Simulation summary

According to DFT-HSE06, TaWAl6 [Cmmm] has an electronic density of states near the Fermi level (within about 0.4 eV) of 0.289 states/eV per atom.

At the MS-PBEl level, a free-standing 2D crystal of V3S2 shows an electronic density of states near the Fermi level (within about 0.4 eV) of 0.718 states/eV per atom.

At the r²SCAN+rVV10 level, a LuCo2Ge2(1 0 0) slab [I4/mmm] (7.7-Å-thick slab) shows a γ_surf of 2.28 J m-2.

According to DFT (LDA), a BaSrCuGe(11-20) slab [R3m] (4.3-Å-thick slab) (remark: doubtful: it includes the strain energy of another functional's geometry) has a γ_surf of 0.64 J m-2.

According to HISS+SOC, a Cs2Ga2As2O(1 1 0) slab [C2/m] (11.4-Å-thick slab) has a computed bandgap energy of 2.16 eV.

At the HISS level, a BaCdOPo(11-20) slab [P6_3mc] (11.1-Å-thick slab) shows a computed direct gap Eg,dir of 2.469 eV.

At the vdW-DF3-opt1 level, a Ti8Nb(1 1 0) slab [I4/mmm] (6.1-Å-thick slab) shows an electronic density of states near the Fermi level (within about 0.2 eV) of 2.098 states/eV per atom.

At the r²SCAN+rVV10 level, Sn substituting for Sc (site 2 of 3) in Sc3InN4 [Pmmn] (1 in 12) shows a substitution energy of 5.25 eV.

According to DFT-r2SCAN, Cs2Sr2STe2 [C2/m] has a unit-cell edge length a of 16.73 Å, a b of 5.159 Å, a length of lattice vector c of 8.932 Å, a density ρ of 3.682 g/cc, a mean nearest-neighbor separation of 3.148 Å and a β (conventional cell) of 121.6 °.

At the rVV10 level, substitutional Ta on the Ti site (Ta_Ti) in HfTiSe3Te [P2_1/m] (1 out of 4) shows an electronic density of states near the Fermi level (within about 0.4 eV) of 0.465 states/eV per atom.

According to DFT-r2SCAN, a neutral native Zr interstitial (Zr_i) in Zr2Pt3PdSi4 [P-4m2] (40 atoms per supercell, pure elements as reference) has a formation energy E_f of 4.30 eV.

At the PET-OMat-S (machine-learned potential) level, substitutional Cr on the Mo site (Cr_Mo) in Mo3S4 [R-3] (1 out of 12) shows a substitution energy of 0.22 eV.

According to DFT (LDA), HfZrWTiTe8 [C2] (remark: doubtful: it includes the strain energy of another functional's geometry) has a ΔH_mix relative to Zr2WTiTe8 (C2/m) and Hf2WTiTe8 (C2/m) of -0.550 meV/atom.

According to DFT (LDA), a neutral Zn-on-Zr antisite defect (Zn_Zr) in ZrCoZnIn [F-43m] (32 atoms per supercell, pure elements as reference) (remark: doubtful: it includes the strain energy of another functional's geometry) has a formation energy E_f of 2.27 eV.

At the TM level, a sheet of NiPSe3 [R-3] (2 layers) (remark: not the ground state) shows a maximum local spin moment of 1.297 μ_B.

At the MS0 level, a ScTiO(1 1 0) slab [P4/nmm] (8.9-Å-thick slab) shows a work function of 3.09 eV.

According to r²SCAN+SOC, a neutral Mg-site vacancy (V_Mg) in MgZrPd [P31m] (27-atom host supercell) has an electronic density of states near the Fermi level (within about 0.4 eV) of 0.733 states/eV per atom.

According to PBEsol+DMFT, a neutral Mo-site vacancy (V_Mo) in Mo2Si3C5 [Cm] (30-atom host supercell) has a maximum dynamically screened moment of a d shell in the paramagnetic state of 0.305 μ_B and a largest instantaneous d-shell magnetic moment of 1.771 μ_B.

According to DFT-HSE06, a ZrCu3(0001) slab [P6_3/mmc] (10.4-Å-thick slab) has an electronic density of states near the Fermi level (within about 0.2 eV) of 0.607 states/eV per atom.

At the DFT-PBEsol level, substitutional Nb on the Si site (Nb_Si) in Co2HfSi2 [I4/mmm] (1 out of 10) shows a substitution energy of 3.81 eV.

At the DFT-r2SCAN level, a Pt2CuIn(1 0 0) slab [I4/mmm] (4.0-Å-thick slab) shows a γ_surf of 1.64 J m-2.

According to DFT-r2SCAN, a Sc4N2Se3(0 1 0) slab [C2/m] (3.7-Å-thick slab) has an EA of 3.34 eV.

At the DFT-r2SCAN level, an AgCu3Al2(11-20) slab [P3m1] (5.5-Å-thick slab) (remark: doubtful: the cells may differ in a second way, such as a distortion that only some of them made, so their differences needn't come from the stated change) shows a γ_surf of 1.22 J m-2.

According to HISS, RbZnInAs2 [C2/m] has a computed direct gap Eg,dir of 1.289 eV and a hole eff. mass (directional harmonic avg.) of 0.593 m0.